First-principles data

Calculations on AsPtTh in P3m1 with DFT-r2SCAN yield a Th 6d orbital occupancy per atom of 2.7, an occupied Th 6d band centre relative to EF of -3.24 eV, a Th 5f orbital occupancy per atom of 0.6, an occupied Th 5f band centre relative to EF of -2.40 eV, a Pt 5d orbital occupancy per atom of 8.7 and an occupied Pt 5d band centre relative to EF of -4.19 eV.
With DFT-r2SCAN, we obtain for LiS₇SiY₃ in P6₃ a volume per atom of 20.0 Å³/atom.
Calculations on C₁₉H₁₃NO in P1̄ with r2SCAN+rVV10 yield an average Bader charge of C of 0.09 e, an average Bader charge of H of 0.07 e, an average Bader charge of O of -1.22 e and an average Bader charge of N of -1.35 e.
With DFT-r2SCAN, we obtain for GaHf₂Ti in P4/mmm (remark: metallic, and in good metals electrons carry most of the heat) a carrier thermal conductivity LσT at 300 K calculated with PBEsol of 22 W/(m·K), a bulk modulus divided by modulus of rigidity of 1.79, a longitudinal wave speed cL of 4.21 km/s, a vt of 2.38 km/s, an average speed of sound of 2.65 km/s, a Debye temperature TD of 298 K and a κ_min of 0.71 W/(m·K).
Calculations on F₄MnSn in P1̄ with r2SCAN+U yield a F 2p orbital occupancy per atom of 5.7 and an occupied F 2p band center relative to the valence band maximum of -4.49 eV.
Calculations on Ge₂Ni₂Y₃ in Immm with DFT-r2SCAN yield a volume per atom of 20.6 Å³/atom.
Calculations on Al₂Cl₈Cr in Pca2₁ with r2SCAN+U+rVV10 yield a bulk modulus divided by modulus of rigidity of 1.61, a longitudinal wave speed cL of 3.03 km/s, a vt of 1.77 km/s, an average speed of sound of 1.96 km/s, a Debye temperature TD of 198 K and a κ_min of 0.42 W/(m·K).
Calculations on KPN2 in I-42d with DFT-r2SCAN yield a volume per atom of 12.4 Å³/atom.
With DFT-r2SCAN, we obtain for Ba₂Ga₅Ge in Cmcm a reflectivity at 450 nm of 55 %, a reflectivity at 550 nm of 52 %, a reflectivity at 633 nm of 53 % and a reflectivity at 650 nm of 53 %.
Calculations on CeH₆Ir in R3̄m with DFT-r2SCAN yield an effective density of states in the valence band at 300 K of 2.4e+20 cm⁻³, an energy offset ΔE to the next same-spin valence band of 1.56 eV and a depth of the opposite-spin valence-band top below the VBM of 1.48 eV.
With DFT-r2SCAN, we obtain for Cu₂Ga₂La in I4/mmm (remark: metallic, and in good metals electrons carry most of the heat) a κ_min of 0.68 W/(m·K).
With r2SCAN+U, we obtain for CsF₆MgMo in Imma an energy above the ground-state hull of 0.0 meV per atom and a volumetric mass density of 4.11 g cm⁻³.
With r2SCAN shifted to the HSE06 gap, we obtain for AgBaNpO₅ in C2/c a zero-frequency electronic refractive index of 2.15, a high-frequency relative permittivity of 4.61, a refractive index at 589 nm of 2.30, a birefringence in the long-wavelength limit of 0.081, a Δn at 589 nm of 0.153 and a direct absorption edge (α = 1 μm⁻¹) of 2.47 eV.
Calculations on BiO₆Y₃ in R3̄ with r2SCAN shifted to the HSE06 gap + SOC yield a refractive index perpendicular to the c axis at 589 nm of 2.17 and a refractive index nc at 589 nm of 2.16.
Calculations on La₈SSi₃Te₄ in R3̄m with r2SCAN+rVV10 yield a wavelength of the reflectance dip of 560 nm and a dip reflectance of 29 %.
Calculations on TiNbZn2 in P4/mmm with DFT-r2SCAN yield an unscreened Drude plasma energy of 4.26 eV, a ħω of the lowest plasmon of 15.57 eV, a solar absorptance of an opaque sample of 42 %, a visible light transmission (VLT) through a 10 nm film of 24 % and an average interband contribution to Im(ε) in the 800–2500 nm range of 34.
With DFT-r2SCAN, we obtain for Ni₂Zn₂₀Zr in Fd3̄m a Zr 4d orbital occupancy per atom of 4.1, an occupied Zr 4d band centre relative to EF of -1.97 eV, a Ni 3d orbital occupancy per atom of 9.1, an occupied Ni 3d band centre relative to EF of -2.31 eV, a Zn 3d orbital occupancy per atom of 10 and an occupied Zn 3d band centre relative to EF of -7.81 eV.
With DFT-r2SCAN, we obtain for Ag₂PdPt in R3m a reflectivity at 450 nm of 52 %, a reflectivity at 550 nm of 57 %, a reflectivity at 633 nm of 62 % and a reflectivity at 650 nm of 63 %.
Calculations on FePt₉Ta₂ in P4/mmm with DFT-r2SCAN yield a magnitude of the Fe spin magnetic moment with spin-orbit coupling of 3.44 μB.
With DFT-r2SCAN, we obtain for CsAg5F8 in C2/m a shortest Ag–F distance of 2.12 Å and a shortest Cs–F distance of 3.04 Å.
Calculations on Co₄Ga in I4/m with DFT-r2SCAN yield a Co 3d orbital occupancy per atom of 7.8, an occupied Co 3d band centre relative to EF of -2.73 eV, a Ga 4s orbital occupancy per atom of 1.3, an occupied Ga 4s band centre relative to EF of -8.03 eV, a Ga 4p orbital occupancy per atom of 2.8 and an occupied Ga 4p band centre relative to EF of -4.37 eV.
Calculations on Cu₂PdSi in Cmcm with DFT-r2SCAN yield a main component Vzz of the EFG tensor at Cu of 1.55 ×10²¹ V/m², an asymmetry parameter η of the Cu EFG tensor of 0.69, a magnitude of the Cu quadrupole coupling constant of 8.23 MHz, a highest Cu NQR frequency of 4.43 MHz, a main component Vzz of the EFG tensor at Pd of -3.65 ×10²¹ V/m² and an asymmetry parameter η of the Pd EFG tensor of 0.86.
With r2SCAN+rVV10, we obtain for C₁₀H₁₂O₄ in P1̄ a bulk modulus divided by modulus of rigidity of 2.03, a longitudinal wave speed cL of 4.10 km/s, a vt of 2.23 km/s, an average speed of sound of 2.49 km/s, a Debye temperature TD of 359 K and a κ_min of 1.1 W/(m·K).
With DFT-r2SCAN, we obtain for CrZn₆ in Fm3̄m a maximum spin moment within an atomic sphere of 2.84 μB.